Simulation summary

crystal	symmetry	system	functional	remark	result
Sc8Pt6SnGe	Fmm2	-	DFT (PBEsol)	-	DOS within ~0.4 eV of EF 0.673 states/eV per atom; enthalpy of mixing ΔH_mix from the Pmm2 end members Sc4Pt3Ge and Sc4Pt3Sn 4.538 meV atom⁻¹
Fe4Pt3Cu2	No. 12	-	BEEF-vdW	-	magnetic moment 1.36 Bohr magnetons per atom
ZrPd14In	No. 123	Zr(Pd)^0 (site 2 of 5), 32-atom cell	DFT (LDA)	-	DOS within ~0.4 eV of EF 0.921 states/eV per atom
TiRu3Al2 (110) surface	No. 123	8.5 Å film	HISS	-	vacuum work function 4.74 eV
Cr4AgZnS8	F-43m	V substituting for Cr, 12.5% V	HISS	-	net magnetic moment of the simulation cell (spin only) 21.36 μB; maximum local spin moment 2.951 μB
SrCa2Ni9	R-3m	-	DFT (r2SCAN)	-	magnetic moment 0.24 Bohr magnetons per atom
Ca2CoPt3Si4	No. 115	v(Si)^0 (site 1 of 3), 30-atom cell, from the pure elements	MACE-MPA-0 (machine-learned potential)	-	formation enthalpy 1.03 eV
YZr4Ru5	No. 123	-	DFT (r2SCAN)	-	a-axis length 3.279 Å; c-axis lattice parameter 16.54 Å
In13SnP8As4Sb2	No. 5	-	optB86b-vdW	-	calculated occupied-unoccupied gap 0.000 eV
Cu4Mg2SiGeS8	Amm2	-	hybrid DFT (HSE06)	-	average volume per atom 19.1 Å³/atom
Sc4Pt2PdAg	No. 166	Hf(Sc) (8-fold site), 1 in 16	DFT (r2SCAN)	-	substitution energy 0.62 eV
Ir3Zn7 (100) surface	No. 12	6.7 Å film	DFT (LDA)	doubtful: it includes the strain energy of another functional's geometry	surface formation energy 2.74 J m-2
V4InC2As	No. 187	-	PET-OMat-S (machine-learned potential)	-	heat of formation -0.48 eV/atom
PtNi2Cu3 (010) surface	No. 8	6.5 Å film	HSE03	-	DOS within ~0.2 eV of EF 0.268 states/eV per atom; spin polarization near EF -1.65 %; maximum local spin moment 1.093 μB
Mg5Zn2In	No. 69	v(Mg)^0 (4-fold site), 32-atom cell	MS1	-	DOS within ~0.4 eV of EF 0.375 states/eV per atom
Co2Pd2Ni5	-	slab model of the (100) surface, about 10 Å thick (on the ordered crystal's own axes), with Pt for the outermost Co	DFT (r2SCAN)	-	vacuum work function 5.06 eV
HfRh2Cu	No. 123	-	DFT (r2SCAN)	-	a-axis length 3.999 Å; c-axis lattice parameter 3.638 Å
MgMnHfSe4	No. 74	In(Mn), 1 in 4	DFT (r2SCAN)	-	a-axis length 7.876 Å; b-axis lattice constant 7.780 Å; c-axis lattice parameter 11.33 Å; mean dopant–neighbour distance over the 6 closest atoms 2.770 Å; volume change per atom 0.844 %
In3NPAs	No. 8	v(In)^0 (next to 2 N), 36-atom cell	DFT (PBEsol)	doubtful: the result may have an error that comes from the set-up or the analysis	mean outward relaxation of the nearest neighbours around the defect 0.680 Å
barium cuprate (10-10) surface	No. 152	11.4 Å film	DFT (r2SCAN)	-	DOS within ~0.2 eV of EF 0.444 states/eV per atom
MgLa2Co2 (010) surface	No. 71	5.7 Å film	DFT (r2SCAN)	-	average nearest-neighbor distance 2.493 Å; slab thickness between the outermost nuclei 3.443 Å; smallest interatomic separation 2.173 Å
La2ZnCrO6	No. 148	-	hybrid DFT (HSE06)	-	calculated occupied-unoccupied gap 2.496 eV; maximum local spin moment 1.968 μB
SnGeSi4C4	Cm	-	hybrid DFT (HSE06)	-	calculated VBM–CBM gap 0.00 eV
YScPt4Al2	No. 187	Ni(Al), 1 in 8	r2SCAN+rVV10	doubtful	substitution energy 1.98 eV
Sr2MgPt2Sn3 (010) surface	No. 8	8.8 Å film	DFT (r2SCAN)	-	surface formation energy 0.93 J m-2
Ti2ZnN	P63/mmc	F substituting for N, 1 in 8	DFT (r2SCAN)	-	substitution energy 1.12 eV
Sr3Pt8Zn	Cm	-	r2SCAN+SOC	-	DOS within ~0.4 eV of EF 0.476 states/eV per atom
InSiTe3	-	2D sheet	DFT (PBEsol)	-	CBM depth below vacuum 4.37 eV
SrYSe2F (100) surface	No. 129	4.1 Å film	HISS	doubtful: it includes the strain energy of another functional's geometry	surface formation energy 0.52 J m-2
LaCu2GeSi	I4mm	Sb substituting for Si, 1 in 5	hybrid DFT (HSE06)	-	DOS within ~0.4 eV of EF 0.194 states/eV per atom
yttria	No. 12	-	MS-PBEl	-	conduction-band effective mass 0.80 mₑ
HSbS2	P-1	neutral H vacancy, 32-atom cell	TASK	-	net magnetic moment of the simulation cell (spin only) 1.006 μB; maximum local spin moment 0.159 μB